bond-breaking step that turns adsorbed SiHCl into adsorbed SiH plus chlorine adatom on Ni/Si-terminated NiSi(111); rev-vdW-DF2; Si-Cl distance in the transition state (breaking bond) 2.39 Å; magnitude of the transition state's imaginary frequency (rigid slab) 37 cm-1; net Bader charge on the adsorbate in the transition state -0.25 e; zero-point correction to the forward barrier -0.02 eV
the reaction SiBr2Cl2* → SiBr2Cl* + Cl* on Si-terminated C54-TiSi2(111); rev-vdW-DF2; Si-Cl distance in the transition state (breaking bond) 2.23 Å; magnitude of the transition state's imaginary frequency (rigid slab) 70 cm-1; net Bader charge on the adsorbate in the transition state -0.36 e; zero-point correction to the forward barrier -0.03 eV
dissociation of Cl from adsorbed SiCl₃OC(CH₃)(CHC(CH₃)(O)), leaving SiCl₂OC(CH₃)(CHC(CH₃)(O))* with Cl* also adsorbed, on the Si-terminated (111) facet of CoSi₂; rev-vdW-DF2; Si-Cl distance in the transition state (breaking bond) 2.26 Å; magnitude of the transition state's imaginary frequency (rigid slab) 122 cm-1; net Bader charge on the adsorbate in the transition state -1.54 e; zero-point correction to the forward barrier -0.04 eV
Cl atom transfer from adsorbed SiClF to the Si-terminated (112) surface of tetragonal MoSi₂, leaving SiF*; rev-vdW-DF2; Si-Cl distance in the transition state (breaking bond) 2.33 Å; magnitude of the transition state's imaginary frequency (rigid slab) 54 cm-1; net Bader charge on the adsorbate in the transition state -0.37 e; zero-point correction to the forward barrier -0.02 eV
the reaction cyclo[C(CH2CH3)(SiCl)CHCHCHCH]* → cyclo[C(CH2CH3)(Si)CHCHCHCH]* + Cl* on Si-terminated NiSi2(111); rev-vdW-DF2; Si-Cl distance in the transition state (breaking bond) 2.57 Å; magnitude of the transition state's imaginary frequency (rigid slab) 164 cm-1; net Bader charge on the adsorbate in the transition state -0.40 e; zero-point correction to the forward barrier -0.04 eV